{"formula": "SrZnInCd2", "sg": "C2", "xc": "r²SCAN", "calculated E_gap [eV]": 0.00}
{"formula": "Zr3Rh2NiGa3", "sg": "P-62m", "xc": "HISS", "calculated E_gap [eV]": 0.00}
{"formula": "Si2CGe", "sg": "P63mc", "case": "-0.75% biaxial strain in the (0001) plane", "xc": "HSE", "calculated E_gap [eV]": 0.00}
{"formula": "Cd3GeI8", "sg": "R-3m", "xc": "RS-DDH+SOC", "calculated E_gap [eV]": 2.73}
{"formula": "LaSeS", "sg": "Cm", "xc": "HISS+SOC", "calculated E_gap [eV]": 2.56}
{"formula": "Sr2HFCl2", "sg": "P-4m2", "xc": "WC", "calculated E_gap [eV]": 4.19}
{"formula": "Ir2CuAl4", "sg": "R-3m", "case": "+2.25% shear strain between [1-100] and [11-20]", "xc": "HISS", "calculated E_gap [eV]": 0.00}
{"formula": "V2AlO", "sg": "P63/mmc", "xc": "HSE", "calculated E_gap [eV]": 0.00}
{"formula": "MgVO3", "sg": "Cmcm", "case": "+1.6% biaxial strain in the (100) plane, other dimensions held", "xc": "HISS", "calculated E_gap [eV]": 5.35}
{"formula": "ZrO2", "sg": "P42/nmc", "xc": "GLLB-SC", "calculated E_gap [eV]": 7.18, "experiment": "band gap 5.8 eV (tetragonal)"}
{"formula": "Hf2CN", "sg": "Pmma", "case": "on the lattice of Nb2CN", "xc": "DFT-LDA", "calculated E_gap [eV]": 0.00}
{"formula": "NaLaSn2O6", "sg": "R3", "case": "on the lattice of NaLaTi2O6", "xc": "r²SCAN", "calculated E_gap [eV]": 4.10}
{"formula": "Ca2MgSe3", "sg": "Immm", "xc": "HSE", "calculated E_gap [eV]": 3.26}
{"formula": "SrMgSe2", "sg": "R3m", "xc": "HSE12s", "calculated E_gap [eV]": 3.08}
{"formula": "ZrAu2Zn", "sg": "Fm-3m", "xc": "HSEsol", "calculated E_gap [eV]": 0.00}
{"formula": "BaZrF6", "sg": "Cmme", "case": "-1.5% biaxial strain in the (001) plane", "xc": "evGW@r2SCAN", "calculated E_gap [eV]": 11.96}